Computed values

hybrid DFT (HSE06) gives Mg₂CdHgSe₄ (space group Cm) an orientationally averaged effective hole mass (harmonic average) of 0.404 m_0 and a mixing enthalpy with respect to Cm MgCdSe₂ and Cm MgHgSe₂ of 0.402 meV atom⁻¹. DFT (PBEsol) predicts that GaNbO₄ (gallium niobate) (space group I4₁md) has an orientationally averaged effective hole mass (harmonic average) of 1.927 m_0, a polycrystalline shear modulus in the Voigt-Reuss-Hill approximation of 85.96 GPa, an aggregate Young's modulus Y (VRH) of 227.2 GPa, an elastic stiffness c11 of 404.9 GPa and an elastic stiffness c12 of 48.42 GPa. r2SCAN+rVV10 predicts that a two-dimensional (2D) nanosheet of Ca₂CdI₆ (space group P3̄1m) (layer number N = 1) has an orientationally averaged effective hole mass (harmonic average) of 0.867 m_0. rev-vdW-DF2 predicts that HgHI (space group P1) (remark: doubtful) has an orientationally averaged effective hole mass (harmonic average) of 3.228 m_0. DFT (PBEsol) gives Fr3CuAg2Sb2 (space group C2/m) an orientationally averaged effective hole mass (harmonic average) of 0.630 m_0, a polycrystalline shear modulus in the Voigt-Reuss-Hill approximation of 6.21 GPa, an aggregate Young's modulus Y (VRH) of 16.73 GPa, a maximum zone-centre phonon frequency ω_max of the modelled cell of 236.9 cm-1, a Poisson's ratio (Voigt–Reuss–Hill average) of 0.347 and a longitudinal wave speed c_L in a polycrystal of 1.968 km/s. hybrid DFT (HSE06) gives Ag₄SiSe₄ (space group Cm) (remark: doubtful) an orientationally averaged effective hole mass (harmonic average) of 1.506 m_0. N12 predicts that Mg₆SSe₅ (space group C2/m) (remark: doubtful) has an orientationally averaged effective hole mass (harmonic average) of 0.376 m_0. DFT (PBEsol) predicts that TaNbSnO₆ (space group C2) has an orientationally averaged effective hole mass (harmonic average) of 0.975 m_0, a maximum zone-centre phonon frequency ω_max of the modelled cell of 890.5 cm-1 and a mixing enthalpy with respect to C2/c Ta₂SnO₆ and C2/c Nb₂SnO₆ of 0.391 meV atom⁻¹.